We ran B3LYP-D4/C-PCM with no outer waters on [Ni(C3H4N2)2(OH)(H2O)3]⁺ in aqueous solution (octahedral, triplet, ligand bound by 2 ring N, protonated at ring N ×2; ligand, in any protonation state: pyrazole) and found that its bond distance from Ni to the endocyclic N atom of the ligand is 2.065 angstrom, its Ni–OH distance is 2.043 angstrom, its length of the shortest Ni–OH₂ bond is 2.148 angstrom and its longest Ni–OH2 bond length is 2.156 angstrom.